Simulation summary

When PtCu2 [Fm-3m] is calculated with PBEsol, the formation energy per atom is 0.36 eV per atom. We ran PBEsol on Ti₅Pd intermetallic [Cmmm] and found that its DOS within ~0.2 eV of EF is 1.351 states/eV per atom. In experiments on SiC (4H, P63mc) at ambient pressure, the band gap is 3.2 eV (300 K). When SiC [Cmmm] (at 9 GPa) is calculated with LDA, the calculated VBM–CBM gap is 0.00 eV. We ran optB88-vdW on ordered HfSi₀.₇₅Ge₀.₂₅ [Pmm2] and found that its formation energy per atom is -0.51 eV per atom.